Computed values

We ran MVS on GeS2 (space group P42/nmc) and found that its median energy of optical transitions is 6.934 eV.
When BaAuSbSe3 (space group P21/m) is calculated with r2SCAN meta-GGA, the DOS within ~0.4 eV of E_F is 0.101 states/eV per atom.
When SrVZnF6 (space group P312) is calculated with HISS, the maximum site-projected spin moment is 2.466 μB.
When Na substituting for Cu in 2H-CuAlO2 (space group P63/mmc) (25% Na) is calculated with GGA-PBEsol, the computed largest E_g near the Fermi energy is 2.066 eV and the computed gap between the highest occupied and lowest unoccupied levels is 2.066 eV.
We ran HSE06 hybrid DFT on Hg substituting for Cu in CuHf2Bi3 (space group P-4m2) (1 in 4) (remark: doubtful: it includes the strain energy of another functional's geometry) and found that its substitution energy is -0.03 eV.
When CaInF6 (space group Fm-3m) is calculated with r2SCAN meta-GGA, the ΔH_f is -2.80 eV atom⁻¹.
We ran r2SCAN meta-GGA on a (110) slab of Sc-Pd-Cu compound Sc2PdCu (space group P4/mmm) (9.2 Å thick film) and found that its work function is 3.51 eV.
We ran HSE06+D3(BJ) on Ti substituting for Nb (site 2 of 2) in NbS3-I (space group P-1) (1 in 8) (remark: doubtful: the cell isn't fully relaxed) and found that its substitution energy is -0.35 eV.